Calculated properties

With DFT (PBEsol), we obtain for orthorhombic MoZrTi₂Si₄ (Pmmm) (at the lattice parameters of HfZrTi₂Si₄) a mean distance to the nearest neighbour of 2.641 Å and a mean distance from the Mo site to its 12 nearest neighbours of 2.858 Å.

With DFT (PBEsol), we obtain for a nanosheet of CuSnO₂ (-1.5% equibiaxial in-plane strain) a mean distance to the nearest neighbour of 1.980 Å, a height between the outermost atoms of 1.588 Å, a shortest distance from Cu to its first shell of neighbours of 1.899 Å and a longest distance from Cu to its first shell of neighbours of 1.899 Å.

Calculations on monoclinic ordered PtNiGe₀.₅Si₁.₅ (Pm) (+2% biaxial strain parallel to (010), zero out-of-plane strain) with DFT (PBE) yield a mean distance to the nearest neighbour of 2.378 Å, a shortest distance from Si to its first shell of neighbours of 2.300 Å and a longest distance from Si to its first shell of neighbours of 2.773 Å.

With DFT (PBE), we obtain for hexagonal TaPbSe₂ (P6̄m2) (strained +4.5% in shear between [0001] and [11̄00]) a mean distance to the nearest neighbour of 2.730 Å, a shortest distance from Se to its first shell of neighbours of 2.608 Å and a longest distance from Se to its first shell of neighbours of 2.611 Å.

Calculations on rock-salt TbAs (-2.25% biaxial strain parallel to (001), zero out-of-plane strain) with DFT (PBEsol) yield a mean distance to the nearest neighbour of 2.815 Å, a shortest distance from Tb to its first shell of neighbours of 2.815 Å and a longest distance from Tb to its first shell of neighbours of 2.879 Å.

With DFT (PBEsol), we obtain for hexagonal CrN (P6₃/mmc) (at the lattice parameters of MoN) a mean distance to the nearest neighbour of 2.156 Å and a mean distance from the Cr site to its 6 nearest neighbours of 2.156 Å.

With DFT (PBEsol), we obtain for tetragonal Ba₄Zr₃SnO₁₂ (P4/mmm) (+2% biaxial strain parallel to (001), zero out-of-plane strain) a mean distance to the nearest neighbour of 2.269 Å, a shortest distance from Ba to its first shell of neighbours of 2.940 Å and a longest distance from Ba to its first shell of neighbours of 3.010 Å.

Calculations on WMoO6 (Pmm2) (+3.38% shear strain between [010] and [100]) with DFT (PBEsol) yield a mean distance to the nearest neighbour of 1.820 Å, a shortest distance from O to its first shell of neighbours of 1.721 Å and a longest distance from O to its first shell of neighbours of 1.900 Å.

With DFT (PBEsol), we obtain for trigonal HfZr₂N₃ (P3̄m1) (-3% biaxial strain parallel to (0001), zero out-of-plane strain) a mean distance to the nearest neighbour of 2.208 Å, a shortest distance from N to its first shell of neighbours of 2.194 Å and a longest distance from N to its first shell of neighbours of 2.250 Å.

With DFT (PBE), we obtain for a nanosheet of NbWSe₄ (+1.5% equibiaxial in-plane strain) a mean distance to the nearest neighbour of 2.572 Å, a height between the outermost atoms of 3.367 Å, a shortest distance from W to its first shell of neighbours of 2.556 Å and a longest distance from W to its first shell of neighbours of 2.581 Å.

Calculations on orthorhombic ordered Zr₀.₂₅Hf₀.₇₅Si (Pmm2) (at the lattice parameters of ZrTi₃Si₄) with DFT (PBEsol) yield a mean distance to the nearest neighbour of 2.616 Å and a mean distance from the Hf site to its first shell of neighbours of 2.790 Å.

With DFT (PBE), we obtain for a sheet of WMoS4 (-1.5% biaxial strain in its plane) a mean distance to the nearest neighbour of 2.405 Å, a height between the outermost atoms of 3.167 Å, a shortest distance from W to its first shell of neighbours of 2.403 Å and a longest distance from W to its first shell of neighbours of 2.408 Å.

Calculations on cubic RhMg (Pm3̄m) (at the lattice parameters of RhAl) with DFT (PBE) yield a mean distance to the nearest neighbour of 2.599 Å and a mean distance from the Mg site to its 8 nearest neighbours of 2.599 Å.

Calculations on tetragonal ordered Cd₀.₅Zn₀.₅O (P4̄m2) (strained +1.5% in shear between [110] and [001]) with DFT-LDA yield a mean distance to the nearest neighbour of 2.010 Å, a shortest distance from Zn to its first shell of neighbours of 1.959 Å and a longest distance from Zn to its first shell of neighbours of 1.961 Å.

Calculations on rhombohedral Bi2Se3 (R-3m) (+3% biaxial strain in the (0001) plane, other dimensions held) with PBE+D3(BJ) yield a mean distance to the nearest neighbour of 2.939 Å, a shortest distance from Bi to its first shell of neighbours of 2.897 Å and a longest distance from Bi to its first shell of neighbours of 3.109 Å.

Calculations on orthorhombic TiRuIr₂O₈ (Cmm2) (ε = +1.6% along [010], all other strain components zero) with DFT (PBE) yield a mean distance to the nearest neighbour of 1.986 Å, a shortest distance from O to its first shell of neighbours of 1.977 Å and a longest distance from O to its first shell of neighbours of 2.058 Å.